First-principles data

| crystal | system | theory | mean length of the Sc atom's bonds to the host (in the second atomic layer) [Å] | mean length of the Sc atom's bonds to the host (in the fourth atomic layer) [Å] | mean length of the Sc atom's bonds to the host (in the sixth atomic layer) [Å] |
|---|---|---|---|---|---|
| hydrogen-covered AlN(000-1) | neutral Sc atom on Al's site, top layer 75% H-covered, surface cell of 1.00 nm² | r²SCAN+rVV10 | 2.06 | 2.19 | 2.05 |